DFT results

## a regular Si-Si bond near the interface of SiO2 on Si(001) (model 3), 1.6 Å into the Si from interface 1, total charge 0, reaction: Si-Si + H2S → Si-SH + H-Si
HSE06 results
remark: one path at one site in one model; an end point may not be fully relaxed; more than one step, with one saddle converged; not checked against measurements
saddle-point energy relative to the neutral site and H₂S at infinite separation: 3.16 eV